| Compound | Space group | Case | Functional | Remark | E_form [eV] |
|---|---|---|---|---|---|
| Ti3Ta3C4Si2 | P-3m1 | Vac_C[0] center (site 2 of 2), vs. pure elements, 48 atoms/cell | DFT (PBEsol) | - | 2.16 |
| TiNb2WAl12 | Cmm2 | H_i[0] center, vs. pure elements, 48 atoms/cell | MACE-MPA-0 (machine-learned potential) | - | 0.32 |
| CaLaAgSe3 | Cmcm | neutral Ag-on-La antisite, 36-atom cell, from the pure elements | r²SCAN+D3(BJ)-ATM | doubtful: it includes the strain energy of another functional's geometry | 7.10 |
| IrPdZnSn | I-4m2 | Vac_Ir[0] center, vs. pure elements, 32 atoms/cell | DFT (PBEsol) | - | 0.69 |
| TiNbCAs | P-3m1 | Nb_As[0] center, vs. pure elements, 32 atoms/cell | optB88-vdW | doubtful: it includes the strain energy of another functional's geometry | 3.79 |
| Cs2SrMnBr6 | P-3m1 | neutral Sr interstitial, 30-atom cell, from the pure elements | MACE-MPA-0 (machine-learned potential) | - | -0.05 |
| La6YSe8 | I4/mmm | Y_La[0] center, vs. pure elements, 30 atoms/cell | r2SCAN meta-GGA | - | 0.53 |
| YSc4InN6 | P-3m1 | Vac_Sc[0] center (site 2 of 2), vs. pure elements, 36 atoms/cell | r²SCAN+D3(BJ)-ATM | - | 10.52 |
| Ba4Au3Al | Pmm2 | Vac_Ba[0] center (site 4 of 4), vs. pure elements, 32 atoms/cell | HSE06 hybrid DFT | doubtful: it includes the strain energy of another functional's geometry | 1.54 |
| ZrTiGe4O12 | C2 | neutral O vacancy (site 2 of 6), 36-atom cell, from the pure elements | DFT (PBEsol) | - | 4.21 |
| In7AlPAs7 | Pmm2 | In_As[0] center (site 7 of 7), vs. pure elements, 32 atoms/cell | vdW-DF2 | doubtful: it includes the strain energy of another functional's geometry | 2.20 |
| MgZrTa2O8 | P2 | neutral O vacancy (site 4 of 4), 24-atom cell, from the pure elements | r²SCAN+D3(BJ) | - | 6.49 |
| La3Ti4O12 | Amm2 | Vac_O[0] center (site 4 of 5), vs. pure elements, 38 atoms/cell | r2SCAN meta-GGA | - | 6.46 |
| ordered Cd0.5Zn0.5O | Cm | Vac_Zn[0] center (site 3 of 4), vs. pure elements, 32 atoms/cell | r2SCAN meta-GGA | - | 5.74 |
| Mg4IrPtSi2 | P-6m2 | Vac_Si[0] center (next to 3 Pt), vs. pure elements, 32 atoms/cell | PET-OMat-S (machine-learned potential) | - | 1.32 |
| GeSi5 | P-6m2 | Vac_Si[0] center (site 4 of 5), Ge-rich environment, 48 atoms per supercell | PET-MAD-S 1.6 (machine-learned potential) | doubtful: the cell, or its vacuum, may be too small for this result | 3.19 |